Calculated properties

According to r2SCAN+rVV10, an O atom (in C8H19HfO3; bonded to H and Hf, and to Hf of the surface) of the adsorbed product of the step O-Hf(OtBu)3* + H2O → O-Hf(OH)(OtBu)2* + tBuOH (earlier: Hf(OtBu)4 binds at O-H and loses OtBu as tBuOH) on hydroxylated monoclinic HfO2(-111), with 2.3 terminal OH and 2.3 bridging OH per nm² (coverage 0.76 per nm²) (remark: the product may have lower forms) has an oxygen–hydrogen bond length of 0.96 Å, an oxygen–hafnium bond length of 2.07 Å, an oxygen–hafnium bond distance to the surface of 2.22 Å and a height along the surface normal, measured from the adsorbate-free slab's topmost heavy atom of 0.4 Å.